| compound | space group | case | theory | remark | result |
|---|---|---|---|---|---|
| NbMoO4 | P-421m | gap: HSE06, wavelength: 633, thickness: 200 | r2SCAN+U | - | theoretical Kane energy E$_{P}$ of the lowest direct interband transition 0.03 eV |
| Ga$_{2}$As$_{2}$HBr | R3m | - | r2SCAN+rVV10 | - | theoretical Kane energy E$_{P}$ of the lowest direct interband transition 5.53 eV |
| MnAl2Sb2Te | P3m1 | gap: HSE06, wavelength: 248, thickness: 500 | r2SCAN+rVV10 | - | theoretical Kane energy E$_{P}$ of the lowest direct interband transition 0.19 eV |
| Cu$_{3}$Na$_{3}$SeS$_{2}$ | Cmcm | - | r2SCAN+rVV10 | - | theoretical Kane energy E$_{P}$ of the lowest direct interband transition 3.36 eV |
| Rb2Te2 | P63/mmc | - | r2SCAN+rVV10 | - | theoretical Kane energy E$_{P}$ of the lowest direct interband transition 0.84 eV |
| InS | P63mc | - | r2SCAN+rVV10 | - | theoretical Kane energy E$_{P}$ of the lowest direct interband transition 2.60 eV |
| GaSe | Pnnm | - | r2SCAN | - | theoretical Kane energy E$_{P}$ of the lowest direct interband transition 1.60 eV |
| ZnSi$_{7}$As$_{2}$ | I$\bar{4}$m2 | - | r2SCAN | - | theoretical Kane energy E$_{P}$ of the lowest direct interband transition 0.06 eV |
| Ga$_{2}$As$_{2}$H$_{2}$ICl | P3m1 | - | r2SCAN | - | theoretical Kane energy E$_{P}$ of the lowest direct interband transition 1.20 eV |
| K3BaPr4CuSeS8 | Pmm2 | - | r2SCAN+rVV10 | 4f levels left out | theoretical Kane energy E$_{P}$ of the lowest direct interband transition 0.00 eV |
| Lu$_{2}$Pb$_{4}$O$_{7}$ | P$\bar{4}$2m | - | r2SCAN | - | theoretical Kane energy E$_{P}$ of the lowest direct interband transition 0.22 eV |
| Nb$_{2}$MgTl$_{4}$O$_{8}$ | P$\bar{3}$1m | - | r2SCAN | - | theoretical Kane energy E$_{P}$ of the lowest direct interband transition 0.54 eV |
| CuSmO$_{3}$ | Pnma | - | r2SCAN+U | 4f levels left out | theoretical Kane energy E$_{P}$ of the lowest direct interband transition 0.00 eV; theoretical absorption onset relative to the band gap 0.28 eV; birefringence value (Δn) at λ = 589 nm 1.019; index of refraction at 589 nm 2.69 |
| Zr$_{5}$YBaCs$_{11}$As$_{12}$ | P1 | - | r2SCAN | - | theoretical Kane energy E$_{P}$ of the lowest direct interband transition 0.02 eV |
| CaIn2O4 | Fd-3m | gap: HSE06, wavelength: 589, thickness: 500 | r2SCAN | - | theoretical Kane energy E$_{P}$ of the lowest direct interband transition 0.00 eV |
| cubic BAs | - | - | r2SCAN | - | theoretical Kane energy E$_{P}$ of the lowest direct interband transition 13.17 eV |